Computed values

Crystal  Space group  System  Functional  Result
Ti₇HfSi₇Ge  Pm  ε_biax = +3% in the (001) plane  DFT (r2SCAN)  longest Ge–neighbour distance in the first coordination sphere 2.850 Å; strain component in the direction normal to (001) -1.540 %
Ti4Si3Ge  P2/m  +0.5% biaxial strain in the (001) plane  DFT (PBE)  longest Ge–neighbour distance in the first coordination sphere 3.039 Å; strain component in the direction normal to (001) -0.468 %
Sn₂Ge₅Si  Pm  uniaxial strain ε = +1.5% along [100]  DFT (PBEsol)  longest Ge–neighbour distance in the first coordination sphere 2.634 Å; mean lateral strain ε_lat -0.336 %
SnGeSc₂Sb₂S₈  C222  ε_biax = +4.5% in the (001) plane  DFT (PBEsol)  longest Ge–neighbour distance in the first coordination sphere 3.042 Å; strain component in the direction normal to (001) -3.555 %
Si₂GeO₆  C2  ε_biax = +3.6% in the (001) plane  DFT (PBEsol)  longest Ge–neighbour distance in the first coordination sphere 1.760 Å; strain component in the direction normal to (001) -1.350 %
SiGe₂N₄  P2₁/m  ε_biax = +3% in the (010) plane  DFT (PBEsol)  longest Ge–neighbour distance in the first coordination sphere 1.897 Å; strain component in the direction normal to (010) -1.133 %
GeSe2  Fdd2  +1.5% biaxial strain in the (001) plane  DFT (PBE)  longest Ge–neighbour distance in the first coordination sphere 2.413 Å
TiGeSi  Fdd2  ε_biax = +1.6% in the (001) plane  DFT (PBEsol)  longest Ge–neighbour distance in the first coordination sphere 2.846 Å; strain component in the direction normal to (001) -0.322 %
SnGe₃S₄  C2/m  ε_biax = -3% in the (001) plane  DFT (r2SCAN)  longest Ge–neighbour distance in the first coordination sphere 3.107 Å; strain component in the direction normal to (001) 2.394 %
Ge3Si3N8  C2  +3.6% uniaxial strain along [100]  DFT (PBE)  longest Ge–neighbour distance in the first coordination sphere 1.890 Å; mean lateral strain ε_lat -0.831 %
SnGe₉  Imm2  uniaxial strain ε = +0.75% along [100]  DFT (PBEsol)  longest Ge–neighbour distance in the first coordination sphere 2.630 Å; mean lateral strain ε_lat -0.173 %
SnGeO₄  Cmmm  -  DFT (PBE)  longest Ge–neighbour distance in the first coordination sphere 1.964 Å
SnGeC₂  Cm  ε_biax = -0.5% in the (001) plane  DFT (r2SCAN)  longest Ge–neighbour distance in the first coordination sphere 2.026 Å; strain component in the direction normal to (001) 0.139 %
GeO₂  Cc  ε_biax = -1.5% in the (001) plane  DFT (PBE)  longest Ge–neighbour distance in the first coordination sphere 1.774 Å; strain component in the direction normal to (001) 0.693 %
Ge₄S₂SeTe  Cm  uniaxial strain ε = -1.5% along [001]  DFT (PBEsol)  longest Ge–neighbour distance in the first coordination sphere 3.051 Å; mean lateral strain ε_lat 0.526 %
GeTiO₃  Amm2  8 GPa  DFT (PBE)  longest Ge–neighbour distance in the first coordination sphere 1.938 Å; volume strain εV -7.378 %